{"compound": "indium monoantimonide", "space_group": "F-43m, No. 216", "system": "under (111)[1-10] shear, all other stress components relaxed", "method": "r2SCAN", "true shear stress (at 1.4% shear strain) [GPa]": 0.25, "true shear stress (at 3.5% shear strain) [GPa]": 0.62, "true shear stress (at 7% shear strain) [GPa]": 1.23, "true shear stress (at 10.5% shear strain) [GPa]": 1.78, "true shear stress (at 14% shear strain) [GPa]": 2.26, "true shear stress (at 17.5% shear strain) [GPa]": 2.65}